crystal, case, functional, remark, result
the reaction CH2NCH2* → CH2NCH* + H* on Ir(111), -, RPBE//rev-vdW-DF2, not checked against measurements, energy of reaction with all species adsorbed separately -0.37 eV
"amorphous mixed oxide of indium, gallium and zinc in the atomic proportions 3:2:1", "In atom (bonded to 6 O; to 5 O without the defect; 3.95 Å from the defect) at interstitial H (charge -1; as a hydroxyl; nearest metals Zn at 2.6 Å, Ga at 2.6 Å, In at 2.8 Å, Ga at 2.9 Å and Zn at 3.3 Å)", LAK on r2SCAN geometries, "such values missed their lab check, which had only other elements; a learned potential made the glass; metals trap two of the electrons, and in HSE06 such forms are almost never as stable as charge +1; includes a lasting rearrangement of the glass", ¹¹⁵In nuclear quadrupole coupling constant (C_Q) 222 MHz
amorphous InGaO_x (In/Ga = 2/1), "O atom (bonded to 4 In; 3.50 Å from the defect) at an O vacancy holding one H (charge -1; as H on metal; the missing O was bonded to 2 In and 1 Ga; nearest metals In at 1.8 Å, In at 2.2 Å, Ga at 2.9 Å, Ga at 3.2 Å and Ga at 3.2 Å)", LAK on r2SCAN geometries, "such values missed their lab check; a learned potential made the glass; it may ionize in a larger cell; metals trap two of the electrons, and in HSE06 such forms are almost never as stable as charge +1; the sign means little, as η is near 1", ¹⁷O quadrupole coupling C_Q (eQV_zz/h) -1.40 MHz
amorphous InGaZnO4 generated with a cooling rate of 270 K/ps, "Ga atom (bonded to 5 O; 2.69 Å from the defect) at an O vacancy (charge +2; the missing O was bonded to 1 Ga and 2 Zn; nearest metals Zn at 2.2 Å, Zn at 2.4 Å, Ga at 2.5 Å, Ga at 2.7 Å and Ga at 2.7 Å)", LAK on r2SCAN geometries, such values missed their lab check; a learned potential made the glass; includes a lasting rearrangement of the glass, ⁷¹Ga quadrupolar coupling constant C_Q 16.5 MHz
silicon monovacancy on the mixed nickel–silicon termination of MnP-type NiSi(010), bulk-terminated surface, r2SCAN + transition-state theory with r2SCAN vibrations, this method missed its lab check on pure metals' adatoms; its lowest form is 2 × Si vacancy plus Si on Ni's site plus Ni adatom; a lower form of the defect may exist; this ideal face wouldn't be stable in equilibrium, "lg D_defect (D in cm²/s, 300 °C, ⊥ [100]) -10.6; log10 of the surface mass-transport diffusivity δD (cm³/s) at 100 °C across [100], stoichiometric crystal -33.9; log10 of the surface mass-transport diffusivity δD (cm³/s) at 300 °C across [100], stoichiometric crystal -25.2; log10 of the surface mass-transport diffusivity δD (cm³/s) at 400 °C across [100], stoichiometric crystal -22.7"
"Si0.5Ge0.5(100)-(2×1), with one F on each dimer atom", "etch step (*Ge)2SiF2 + HF(g) → (*Ge)SiF3 + *GeH (HF breaking the Si-Ge back bond; once the site has reacted with 1 F2), initial first coordination shell of one Si: F at 1.58, 1.59 Å and Ge at 2.37, 2.37 Å, in-plane cell area 1.22 nm²", HSE06-D3(BJ)//r2SCAN+rVV10 with a CCSD(T) cluster correction, r2SCAN+rVV10 missed its lab check on barriers; one random arrangement of the alloy, "activation energy E_a, referenced to the adsorbed state 1.69 eV; apparent activation barrier relative to the separated reactants 1.29 eV; backward reaction barrier 2.31 eV"
extra Cu atom in FSG dielectric (SiOF) (7% F), "net charge +1, mean of the cells", r²SCAN, the glass is a bond-switching model, "Cu Bader charge, initial configuration of migration 0.73 e; total magnetization at the starting point of the migration path 0 Bohr magnetons; distance from Cu to its nearest atom at the start of migration 1.89 Å; host strain energy at the start of the migration path 0.57 eV"
O* on clean Al(111), coverage of 0.91 nm⁻², r2SCAN+rVV10, -, "substrate deformation energy E_def,sub 0.05 eV; adsorbate-slab interaction energy, excluding deformation energies -7.53 eV; non-local van der Waals contribution to the adsorption energy -0.07 eV; adsorption-induced change in zero-point energy 0.08 eV; highest harmonic vibrational frequency of the adsorbate 552 cm-1"
bare (111)-oriented copper surface, "ordered monolayer of the thiol C4H10S (R-SH → RS* + ½ H2, R = butyl), coverage 3.64 molecules nm⁻², 1 per surface cell", optB88-vdW on rev-vdW-DF2 geometries, not checked against measurements; without the metal adatoms that real thiolates bind, "average reaction energy per adsorbate (uncoated surface and gas as reference, negative = favourable) -1.48 eV"
gaseous Sc(CH3)Cp2, -, ωB97X-D3(BJ), -, molecular dipole moment 1.49 D
adsorbed IrCl3 on the Si-terminated (011) facet of IrSi (axes chosen so that b < a < c), -, rev-vdW-DF2, "this method missed its lab check; a bond is so stretched that an adsorbate may be little more than its pieces; some starts fell apart, so it may be short-lived", "E_ads (negative if bound) -4.75 eV; ΔE_f (vs. Ir(s), HCl(g), H2(g)) -1.44 eV"
"Si–Ge bond-breaking reaction of water with Si(GeH3)(OH)2-GeH3 (a cluster mimicking SiGe) promoted by aqueous ethane-1,2-diamine", "associative pathway, 3 additional explicit waters, etchant concentration 1 mol/L", ωB97M-V/SMD//B3LYP-D4, this method missed its lab check; ωB97M-V's barriers for Ge and SiGe are far above those from measured etch rates, "ΔE‡_elec(gas) contribution to ΔG‡ (25 °C) -40.1 kJ/mol; solvation part of ΔG_act (continuum model, T = 25 °C) 17.4 kJ/mol; zero-point energy contribution to the Gibbs free energy of activation at 25 °C 3.6 kJ/mol; thermal enthalpy contribution to the Gibbs free energy of activation at 25 °C -3.1 kJ/mol; entropic contribution (−TΔS‡) to the Gibbs free energy of activation at 25 °C 61.8 kJ/mol"